formula & space group & system & functional & remark & result \\
\hline
otherwise hydrogen-terminated Si(110) surface & - & reaction Cl* + H* → HCl(g) (recombinative desorption) at two bonded surface atoms (Si-Cl and Ge-H), 1.25 nm² slab cell & transition-state theory on HSE06-D3(BJ)//r2SCAN+rVV10 with a CCSD(T) cluster correction & r2SCAN+rVV10 missed its lab check on barriers; the products lie above the transition state & log10 of the rate constant in s⁻¹ at 400 °C -5.5; log10 of the rate constant in s⁻¹ at 600 °C -1.1; log10 of the rate constant in s⁻¹ at 800 °C 1.6; log10 of the rate constant in s⁻¹ at 1000 °C 3.5 \\
amorphous InGaZnO$_4$ (a-InGaZnO$_4$) & - & In atom (neighbours O at 2.10, 2.11, 2.12, 2.14, 2.15 and 2.51 Å; nearest metal Zn at 3.09 Å; 3.1 Å from the defect) at interstitial H (charge +1; as a hydroxyl; nearest metals In at 2.5 Å, In at 2.7 Å, Ga at 2.7 Å, Ga at 2.9 Å and In at 3.1 Å) & LAK on r2SCAN geometries & such values missed their lab check, which had only other elements; a learned potential made the glass & ¹¹⁵In C_Q 254 MHz; quadrupolar asymmetry parameter η$_Q$ 0.26 \\
(111)-oriented TiN terminated by a full monolayer of fluorine instead of the next plane of nitrogen & - & (dimethylamino)trimethylsilane adsorbed, at a gas pressure of 10 Pa, in a 0.93 nm² simulation cell & transition-state theory on rev-vdW-DF2//r2SCAN+rVV10 & not checked against measurements & log₁₀ of the equilibrium fractional surface coverage of the undissociated molecule at 250 °C, reactions excluded -9.4 \\
amorphous HfO$_2$ with 6.7 OH/nm² & - & reaction O-H* + HfCp(NMe2)3 → O-Hf(C5H5)(NMe2)2* + HNMe2 (HfCp(NMe2)3 = (cyclopentadienyl)tris(dimethylamido)hafnium) at a full inhibitor layer of methanethiol (bound by MeSH + OH* → CH3S* + H2O; 3.3 per nm²), lateral cell area: 1.19 nm² & rev-vdW-DF2//r2SCAN+rVV10 & not checked against measurements; a spectator ligand has slipped on or left its metal; one patch of a glass that a learned potential made & final-state energy with products adsorbed, relative to reactants at infinite separation -0.18 eV \\
amorphous indium-zinc oxide (1:5 In:Zn) & - & O atom (bonded to 1 In and 3 Zn; to 4 Zn without the defect; 3.01 Å from the defect) at interstitial H (charge -1; as H on metal; nearest metals Zn at 1.6 Å, Zn at 1.7 Å, Zn at 2.4 Å, Zn at 2.6 Å and Zn at 3.1 Å) & r2SCAN meta-GGA & such values missed their lab check; a learned potential made the glass; usually not the lowest form at this charge & ¹⁷O quadrupolar coupling constant C_Q -1.20 MHz; quadrupolar asymmetry parameter η$_Q$ 0.61 \\
gaseous InMe(SiMe3) & - & name: methyl(trimethylsilyl)indium & ωB97M-V//ωB97X-D3(BJ) & - & E(cation, optimized) − E(cation, neutral geometry) -0.92 eV; ΔE for anion relaxation from the neutral equilibrium structure -0.54 eV \\
single gas-phase pair of neutral Ne and K atoms & - & most stable electronic state found, E = 0 for the dissociated atoms & scalar-relativistic MP2 & not checked against measurements & interaction potential at an internuclear distance of 1.5 Å 8.464 eV; interaction potential at an internuclear distance of 1.6 Å 5.695 eV; interaction potential at an internuclear distance of 1.8 Å 2.542 eV; interaction potential at an internuclear distance of 2 Å 1.140 eV; interaction potential at an internuclear distance of 2.2 Å 0.533 eV; interaction potential at an internuclear distance of 2.4 Å 0.273 eV \\
methyl-terminated amorphous SiO$_2$ with residual OH (2.8 Si-CH$_3$ and 1.4 OH per nm²), a model of SiOCH & - & reaction Mo(C6H6)2 → Mo(C6H6)* + C6H6, lateral cell area: 1.45 nm² & r2SCAN+rVV10 & this method missed its lab check on barriers; a lower path may exist; a structure isn't fully relaxed; from a constrained structure, not a true saddle; one patch of a glass that a learned potential made; the slab may have a lower form & transition-state energy relative to the separated reactants 0.72 eV \\
diffusion of the Si vacancy along the (111) twin boundary in MnP-type NiSi & - & - & r2SCAN meta-GGA & not checked against measurements & ΔE$_{seg}$ (reference: same defect in bulk NiSi, negative = segregation favored) -0.20 eV \\
MoOCl$_4$* on the Mo/N-terminated β-Mo$_2$N(001) surface & - & - & optB88-vdW//rev-vdW-DF2 & the same calculation in rev-vdW-DF2 missed its lab check; some starts fell apart, so it may be short-lived & adsorption energy E$_{ads}$ (negative = bound) -6.31 eV; formation energy referenced to solid Mo and gas-phase HCl, H$_2$O and H$_2$ -7.46 eV \\
second transition state in the aqueous cleavage of the Si-Si bond of SiH2(SiH3)-SiH3 (a cluster model of silicon) by water (helped by F⁻) & - & 3 further explicit waters, etchant at 1 mol/L, direct path with no adduct; at this point: H transfer & B3LYP-D4/C-PCM & - & Si-Si bond distance (bond to the leaving group) 4.153 Å; modulus of the imaginary frequency ω$_i$ 901 1/cm \\
4 ML WS$_2$ with layer sequence (AbA)(BcB)(AbA)(BaB) & - & site order: bottom to top, uppercase = anion & rev-vdW-DF2 with spin-orbit coupling & not checked against measurements & VBM at Γ relative to the vacuum level above -5.349 eV; layer-projected weight of the valence band maximum (VBM) on layer 1 from the bottom 12 %; layer-projected weight of the valence band maximum (VBM) on layer 2 from the bottom 47 %; layer-projected weight of the valence band maximum (VBM) on layer 3 from the bottom 34 %; layer-projected weight of the valence band maximum (VBM) on layer 4 from the bottom 7 %; conduction band edge E$_c$ at 0.53 of the Γ–K distance from the zone center, relative to the vacuum level on the upper side -4.342 eV \\
ethylbenzene-covered Mo(111) & - & 1.55 nm² cell, PhEt: ethylbenzene & rev-vdW-DF2 & lies above a mixture of thinner and denser layers in rev-vdW-DF2 & work function Φ at 1.3 nm⁻² 3.43 eV; mean atoms-in-molecules (Bader) net charge per adsorbate at 1.3 per square nanometre -1.19 e \\
zinc-blende CdS & F-43m & interstitial Co & DD-RSH-CAM & this charge state isn't settled & shortest Co–S separation, defect charge +2 2.41 Å \\
HCl adsorbed on fluorinated hexagonal La2O3(0001), with 15.0 F per nm² & - & coverage 0.83 per nm², reacted: split into Cl (on La) and H (on F), 1 Cl-H bond opened & ωB97M-V//r2SCAN+rVV10 & not checked against measurements; one of several forms of this termination; the surface is metastable, as it has a lower form; other products may be lower & ΔE$_{ads}$, reactive, from the gas phase (exothermic < 0) -0.45 eV \\
clean Ru(0001) & - & reaction HfCp(OMe)3 → C8H13HfO3* + H* (by C-H scission; HfCp(OMe)3 = (cyclopentadienyl)trimethoxohafnium) at a full inhibitor layer of bis(dimethylamino)dimethylsilane (bound by SiMe2(NMe2)2 → SiC6H17N2* + ½ H2; 1.9 per nm²), lateral cell area: 1.57 nm² & r2SCAN+rVV10 & not checked against measurements; an unconfirmed saddle & transition-state energy relative to the separated reactants 0.27 eV; E$_{TS}$ − E$_{IS}$, with the adsorbed state as initial state (IS) 1.05 eV; ΔE‡ shift of the TS level by the inhibitor (inhibited − uninhibited, best site on each) 2.75 eV \\
InP & F-43m & Si on In's site at the intrinsic stacking fault on (111), charge +1 & r2SCAN (VASP) & not checked against measurements; uncertain by about 0.005 eV from the potential step across the fault & dopant segregation energy at the site closest to the fault plane, taken from the side of the polar fault with the lower dopant energy, negative values meaning segregation is favored 0.033 eV; minimum segregation energy over sites near the planar fault, for the side of the polar fault on which the defect has the lower energy, negative if bound to the fault -0.007 eV \\
thermal ALD of rhodium on Rh(211) with [RhCl(CO)$_2$]2 as the precursor and HCOOH as the co-reactant & - & doses: 10 Pa for 2 s then 100 Pa for 10 s, with 5 s purges & a mean-field microkinetic model on optB88-vdW//rev-vdW-DF2 (worse than guessing on published processes) & this model missed its lab check; every site acts as a step edge in the model; the model has no sink for the precursor's carbon, so any that stays limits growth; unlimited, CVD-like growth from an endless supply of gas; growth may be false, as it's under a layer whose volatility is assumed & net GPC (Rh, 200 °C) 0.70 atoms/nm² \\
EI fragmentation of gaseous Ir(N$_2$) to Ir⁺ (Ir(N$_2$) + e⁻ → Ir⁺ + N$_2$ + 2e⁻) & - & - & PBE0-D3(BJ)//ωB97X-D3(BJ) & not checked against measurements; a ground state's spin is unsure & thermodynamic threshold (T = 0 K) 9.90 eV \\
HfN & #225 & interstitial Na diffusion & RPBE on r2SCAN geometries & not checked against measurements & migration barrier in all three dimensions 1.11 eV; formation energy of the highest transition state for Na migration, referenced to bulk Na 10.85 eV \\
gas-phase reaction SeH(iPr) → SeH + iPr & - & - & ωB97M-V//PBE0-D3(BJ) & - & DH_298 (bond dissociation enthalpy) 249.8 kJ mol⁻¹; reaction Gibbs energy, Δ$_r$G, at T = 298 K and p = 1 bar 202 kJ mol⁻¹; reaction Gibbs energy, Δ$_r$G, at T = 500 K and p = 1 bar 171 kJ mol⁻¹; reaction Gibbs energy, Δ$_r$G, at T = 700 K and p = 1 bar 139 kJ mol⁻¹ \\
5-layer stack of BN in Ab Bc Ab Ca Ab stacking & - & site order: bottom to top, uppercase = anion & optB86b-vdW & not checked against measurements & lattice constant set equal to that of the freestanding monolayer 2.510 Å; interlayer binding energy per van der Waals gap 25.54 meV/Å²; change in electrostatic potential from the bottom vacuum to the top vacuum -6.7 mV; vertical electric polarisation P_2D (upwards taken as positive) -0.059 pC/m \\
As dangling bond (back-bonded to two Ga and one Al) near the Al$_2$O$_3$/As-terminated GaAs(001) interface & - & 1.0 Å into the GaAs from interface 2, the lower As-terminated (001) face of GaAs against Al2O3, total charge +1, reaction: among the atoms of As-H + H in a bond of the channel, a step that breaks As-Al and As-H and forms As-H and Ga-As & r2SCAN + transition-state theory with a kT/h prefactor & one path at one site in one model; a more direct path may be much lower; not checked against measurements & log10 k$_f$ (k$_f$ in s⁻¹, ZPE-corrected) at 125 °C 6.0; log10 k$_f$ (k$_f$ in s⁻¹, ZPE-corrected) at 400 °C 9.1; log10 of the backward rate constant in s⁻¹, including ZPE correction, at 125 °C -6.3; log10 of the backward rate constant in s⁻¹, including ZPE correction, at 400 °C 1.8 \\
a-Si$_3$N$_4$ surface bearing 4.3 NH$_2$ groups and 4.3 NH groups per nm² & - & reaction [C2H3O2]* + Mo(NtBu)2(NMe2)2 → NMe2* + [C2H3O2]Mo(NtBu)2(NMe2) (Mo(NtBu)2(NMe2)2 = bis(tert-butylimido)bis(dimethylamido)molybdenum) at a full inhibitor layer of acetic acid (bound by AcOH + NH2* → C2H3O2* + NH3; 4.3 per nm²), lateral cell area: 1.16 nm² & rev-vdW-DF2//r2SCAN+rVV10 & not checked against measurements; an unconfirmed saddle; its edge-sharing tetrahedra may be unusually reactive; one patch of a glass that a learned potential made; other bonds change too; the slab has a lower form & transition-state energy relative to the separated reactants 1.55 eV \\
Ir single atom + V_S(top) in free-standing 1H-MoS$_2$ monolayer & - & landing site for approach from below & r2SCAN+rVV10 & this method missed its lab check & z coordinate relative to the sheet's mid-plane -2.64 Å \\
gas-phase dissociative electron attachment e⁻ + TeMe(SiH3) → Te(SiH3)⁻ + CH3 & - & - & CCSD(T)//ωB97X-D3(BJ) & not checked against measurements & thermodynamic threshold (T = 0 K) -0.20 eV \\
gas-phase silyl group transfer between SiCl$_4$ and SiHCl$_3$ producing Si$_2$Cl$_6$ and HCl & - & - & transition-state theory with Eckart tunneling on ωB97M-V//ωB97X-D3(BJ) & not checked against measurements & decadic logarithm of the reaction rate constant in cm³ per molecule per second at 100 °C in the high-pressure limit -56.2; decadic logarithm of the reaction rate constant in cm³ per molecule per second at 200 °C in the high-pressure limit -47.4; decadic logarithm of the reaction rate constant in cm³ per molecule per second at 300 °C in the high-pressure limit -41.6; decadic logarithm of the reaction rate constant in cm³ per molecule per second at 400 °C in the high-pressure limit -37.5 \\
gaseous VCp & - & name: (cyclopentadienyl)vanadium & ωB97M-V without VV10//ωB97X-D3(BJ) & - & net dipole moment 1.57 D \\
amorphous Al$_2$O$_3$ with 7.2 OH/nm² & - & MoOCl4 adsorbed on a full inhibitor layer of (dimethylamino)trimethylsilane (bound by SiMe3(NMe2) + H* → SiC3H9* + C2H7N; 2.7 per nm²), less one molecule per cell,, at a gas pressure of 10 Pa, in a 1.11 nm² simulation cell & transition-state theory on optB88-vdW//r2SCAN+rVV10 & not checked against measurements; one patch of a glass that a learned potential made; the slab has a lower form; with estimated vibrations & log₁₀ of the equilibrium fractional surface coverage of the undissociated molecule at 400 °C, reactions excluded -5.9 \\
O-atom loss on electron ionization of gaseous ReO$_2$F (products: ReOF⁺ + O + 2 e⁻) & - & - & CCSD(T)//ωB97X-D3(BJ) & not checked against measurements; some of this molecule's thresholds have a large triples correction & thermodynamic threshold (T = 0 K) 16.07 eV \\
gaseous TaF5(thf) & - & name: pentafluoro(tetrahydrofuran)tantalum & ωB97X-D3(BJ) & - & Ta partial atomic charge (Hirshfeld) 0.87 e; lowest Hirshfeld (stockholder) charge at any one fluorine centre -0.24 e; maximum Hirshfeld partial charge among the F atoms -0.20 e; Hirshfeld charge on the tetrahydrofuran ligand 0.32 e \\
Nb & #229 & Cu solute–vacancy exchange jump into a neighboring Nb site, jump vector (0.5, 0.5, 0.5) in fractional coordinates, jump length 2.86 Å & RPBE + a wind-force scattering model & the same calculation in r2SCAN missed its lab check; its sign is often wrong in transition metals & wind effective charge–resistivity product K for current along the hop direction (negative if the atom is pushed with the electrons) 43 uOhm cm \\